rev-vdW-DF2 run on reaction N2H4* → 2 NH2* on Ru(10-15) precovered with 1.8 PhEt per nm², 1.69 nm² cell, PhEt: ethylbenzene (remark: this method missed its lab check on clean surfaces' barriers; any barrier to entering the layer is left out) finished: transition-state level on the energy profile, with the gas-phase reactant as zero = -1.09 eV
RPBE//rev-vdW-DF2 run on bond-breaking step CH3CH2I* → CH2CH2I* + H* on fluorine-precovered molybdenum (110), 10.7 F nm⁻², 1.12 nm² of surface per periodic cell (remark: the layer has a lower arrangement that the search missed; the barrier may be too high, as the path starts above the reactants' lowest state; the layer rearranges into a higher form than its reference, and a lower one may exist; any barrier to entering the layer is left out) finished: transition-state level on the energy profile, with the gas-phase reactant as zero = 1.27 eV